Simulation summary

Within optB88-vdW//rev-vdW-DF2, the elementary step SiCl* + H* → HCl* + Si* on NiSi(111) with mixed Ni/Si termination (remark: not checked against measurements) is found to have a reaction energy (each species adsorbed separately) of 1.55 eV. (Gd, Ta) co-doped monoclinic ZrO₂ (P21/c) with 6.25% Gd and 6.25% Ta on the cation sites (cell and ions relaxed to zero stress, single Zr₂₈Gd₂Ta₂O₆₄ SQS cell) was studied in r2SCAN meta-GGA, where its mean static permittivity (at fixed strain) equals 20.7, its lowest principal static permittivity (at fixed strain) equals 16.8, its middle principal static permittivity (at fixed strain) equals 21.9 and its highest principal static permittivity (at fixed strain) equals 23.6. A Zn atom (bonded to 4 O; 2.61 Å from the defect) at interstitial H (charge -1; as H on metal; nearest metals Zn at 1.7 Å, Zn at 1.7 Å, Zn at 2.6 Å, Zn at 2.8 Å and Zn at 3.3 Å) in amorphous InGaZnO4 was studied in LAK on r2SCAN geometries (remark: such values missed their lab check; a learned potential made the glass; usually not the lowest form at this charge; includes a lasting rearrangement of the glass; the sign means little, as η is near 1), where its quadrupole coupling C_Q of ⁶⁷Zn equals -10.6 MHz. a 5-atom Au cluster on α-cristobalite SiO2(101) with 4.9 single silanols per nm² (lowest heaped or upright form) was studied in r2SCAN+rVV10, where its shortest Au-Au distance within the cluster equals 2.57 Å, its shortest distance to a surface O atom equals 2.36 Å, its net Bader charge on the cluster equals -0.05 e, its net Hirshfeld spin moment on the cluster equals 0.9 μB and its adhesion energy against the free cluster frozen in this shape (positive if bound) equals 1.60 eV.